Calculated properties

1. an In dangling bond (backed by two P and one O) near the interface of Al2O3 on In-terminated InP(001), 0.4 Å into the InP from interface 1, the upper cation-terminated (001) face of InP against Al2O3, Fermi level at the VBM of InP, against H2 molecules: HSE06 hybrid DFT (remark: one site in one model; not checked against measurements) formation energy from the H-passivated site (charge 0) 0.50 eV, formation energy from the H-passivated site (charge -1) 1.93 eV
2. splitting of CCHCHCCHCO* into co-products CHCCHCHC* and CO* on the (111) face of iridium: RPBE//rev-vdW-DF2 (remark: not checked against measurements) reaction energy (each species adsorbed separately) -1.21 eV
3. elementary step CH₃CHCH₂* + * → CH₂CHCH₂* + H* on Rh(111): optB88-vdW//rev-vdW-DF2 (remark: the same calculation in rev-vdW-DF2 missed its lab check) activation barrier from the adsorbed reactant 0.44 eV, energy of the transition state relative to the gas-phase reactant -0.82 eV
4. In₂O₃ in the amorphous state, O atom (neighbours In at 2.06 Å (which has 6 O), In at 2.07 Å (5 O), In at 2.23 Å (6 O)), quenched sample no. 4, free of defects, convolved with a 1 eV broadening function, energies calibrated on the observed peak of ZnO: LAK with a full core hole on r2SCAN geometries (remark: not checked against measurements; a learned potential made the glass) peak cross-section of the O K-edge absorption (1st of 2 peaks) 0.98 Mb, peak cross-section of the O K-edge absorption (2nd of 2 peaks) 0.69 Mb
5. the reaction Mo((CH3)3CN)2(N(CH3)2)* → Mo((CH3)3CN)2* + N(CH3)2* on Mo/N-terminated β-Mo2N(001): RPBE//rev-vdW-DF2 (remark: the program warned about an electronic state) activation barrier from the adsorbed reactant 0.59 eV
6. gas-phase dissociation TaCl4(OtBu) → TaCl4 + OtBu: PBE0-D3(BJ)//ωB97X-D3(BJ) (remark: not checked against measurements) bond dissociation energy at 0 K 4.17 eV
7. initially clean amorphous InGaZnO₄ with 6.0 O atoms per nm² each replaced by 2 F, 1.16 nm² slab cell: HSE06//r2SCAN+rVV10 (remark: one patch of a glass that a learned potential made) shift of the vacuum level from the unmodified surface (against the potential deep in the slab) 0.30 eV
8. amorphous HfO₂ with 6.7 OH/nm², reaction [C5HF6O2]* + HfCp(NMe2)3 → NMe2* + [C5HF6O2]Hf(C5H5)(NMe2)2* (HfCp(NMe2)3 = (cyclopentadienyl)tris(dimethylamido)hafnium) at a full inhibitor layer of hexafluoroacetylacetone (enol) (bound by Hhfac + OH* → C5HO2F6* + H2O; 2.5 per nm²), less one molecule per cell,, lateral cell area 1.19 nm², under 10 Pa of gas: transition-state theory on r2SCAN+rVV10 (remark: not checked against measurements; from a constrained structure, not a true saddle; one patch of a glass that a learned potential made; the reference layer relaxed to a lower form; with estimated vibrations) log10 of the prefactor of the reaction from the adsorbed state in s⁻¹ (250 °C) 8.1, log10 of the rate constant of the reaction from the adsorbed state in s⁻¹ (250 °C) -10.7
9. non-crystalline HfO₂ layer over a non-crystalline InGaZnO₄ underlayer, In atom (bonded to 5 O at 2.19 to 2.35 Å and 1 Ga at 2.96 Å; 1.9 Å from the defect's centre; 4.7 Å into the amorphous InGaZnO4 from the interface) at an O vacancy (charge 0; 6.5 Å into the amorphous InGaZnO4 from the interface) in a stack: r2SCAN ΔSCF on HSE06 geometries (remark: atoms' shifts narrowly missed their lab check; one small model of the interface) core-level In 3d binding-energy shift (relative to the mean line inside the amorphous InGaZnO4 without the defect) -0.05 eV
10. a-SiOₓ with x = 1.5 and one extra In atom, Fermi level at the middle of the band gap: DD-PBE0 on r2SCAN geometries (remark: not checked against measurements; the glass is a bond-switching model) most stable charge state 1 e
11. an adatom of Ni on free-standing monolayer 1T-SnSe2: r2SCAN+rVV10 (remark: such values missed their lab check) transition level above valence band (+2/+1) -0.57 eV, transition level below conduction band (+2/+1) 1.67 eV, transition level relative to the vacuum level (+2/+1) -6.91 eV, transition level above valence band (+1/0) 0.43 eV, transition level below conduction band (+1/0) 0.67 eV, transition level relative to the vacuum level (+1/0) -5.90 eV
12. the reaction CNH2* → CNH* + H* on W(110): RPBE//rev-vdW-DF2 (remark: not checked against measurements) reaction energy (each species adsorbed separately) -0.45 eV